First-principles data

## gas-phase addition reaction between Ta((CH₃)₃CN)(N(CH₃)₂)3 and SiH₂Cl₂ that gives Ta(SiH₂ClNC(CH₃)₃)(N(CH₃)₂)3Cl
ωB97X-D3(BJ) results
S(products) − S(reactants) at 298 K and 1 bar: -204.2 J/(mol K)
zero-point energy correction to the reaction enthalpy: 13.1 kJ/mol

## protonolysis reaction Nb(CH₃O)₅(g) + N₂H₄(g) → Nb(NH₂NH)(CH₃O)₄(g) + CH₃OH(g)
ωB97X-D3(BJ) results
S(products) − S(reactants) at 298 K and 1 bar: -11.0 J/(mol K)
zero-point energy correction to the reaction enthalpy: -1.4 kJ/mol

## gas-phase protolysis Pt(CH3)3Cp + CH3CH2OH → Pt(CH3CH2O)(CH3)2Cp + CH4
ωB97X-D3(BJ) results
S(products) − S(reactants) at 298 K and 1 bar: -42.0 J/(mol K)
zero-point energy correction to the reaction enthalpy: -4.2 kJ/mol

## gas-phase reaction HfCl4 + SiH(OSiH3)3 → HfHCl3 + SiCl(OSiH3)3, second reactant: a molecular model of a hydride; surface modeled: silica
ωB97X-D3(BJ) results
S(products) − S(reactants) at 298 K and 1 bar: 23.4 J/(mol K)

## protonolysis reaction MoOCl₃(g) + H₂O₂(g) → MoO(OOH)Cl₂(g) + HCl(g)
ωB97X-D3(BJ) results
S(products) − S(reactants) at 298 K and 1 bar: -33.7 J/(mol K)
zero-point energy correction to the reaction enthalpy: -7.0 kJ/mol

## gas-phase oxidative addition Ru(cymene) + CH3OH → RuH(cymene)(CH3O), cymene: p-cymene
ωB97X-D3(BJ) (ωB97X-V for some structures) results
S(products) − S(reactants) at 298 K and 1 bar: -183.4 J/(mol K)
zero-point energy correction to the reaction enthalpy: 2.3 kJ/mol

## the gas-phase abstraction Sc(acac)3 + OH → Sc(CH3C(O)CHC(CH2)O)(acac)2 + H2O, acac: acetylacetonate
ωB97X-D3(BJ) results
S(products) − S(reactants) at 298 K and 1 bar: 17.8 J/(mol K)
zero-point energy correction to the reaction enthalpy: -1.5 kJ/mol

## the gas-phase protolysis SiH2Cl2 + H2 → SiH3Cl + HCl
ωB97X-D3(BJ) results
S(products) − S(reactants) at 298 K and 1 bar: 20.2 J/(mol K)
zero-point energy correction to the reaction enthalpy: 6.6 kJ/mol

## gas-phase protolysis Ni(Me-amd)2 + HI → Ni(Me-amd)I + HMe-amd, HMe-amd: N,N'-dimethylacetamidine, Me-amd: N,N'-dimethylacetamidinate
ωB97X-D3(BJ) results
S(products) − S(reactants) at 298 K and 1 bar: 65.6 J/(mol K)
zero-point energy correction to the reaction enthalpy: 14.6 kJ/mol

## gas-phase protolysis Ru(CH3)Cp(CO)2 + HCOOH → Ru(HCOO)Cp(CO)2 + CH4
ωB97X-D3(BJ) results
S(products) − S(reactants) at 298 K and 1 bar: -32.6 J/(mol K)
zero-point energy correction to the reaction enthalpy: -5.6 kJ/mol

## gas-phase reaction Sr(C5Me5)2 → Sr(C5Me5) + C5Me5
PBE0-D3(BJ) results
remark: not checked against measurements
reaction entropy at a temperature of 298 K and a pressure of 1 bar: 172 J/(mol K)

## the gas-phase ligand exchange Hf(C2H5)F3 + Zn(C2H5)2 → Hf(C2H5)2F2 + Zn(C2H5)F
ωB97X-D3(BJ) results
S(products) − S(reactants) at 298 K and 1 bar: -0.6 J/(mol K)
zero-point energy correction to the reaction enthalpy: -2.2 kJ/mol

## gas-phase oxidative addition Ir(EtCp)(CO) + H2O → IrH(EtCp)(OH)(CO)
ωB97X-D3(BJ) results
S(products) − S(reactants) at 298 K and 1 bar: -171.1 J/(mol K)
zero-point energy correction to the reaction enthalpy: 6.4 kJ/mol

## HfI₃ + SiCl₃I abstraction channel of the gas-phase HfI₄ + SiCl₃ reaction
ωB97X-D3(BJ) results
S(products) − S(reactants) at 298 K and 1 bar: 12.5 J/(mol K)
zero-point energy correction to the reaction enthalpy: 1.8 kJ/mol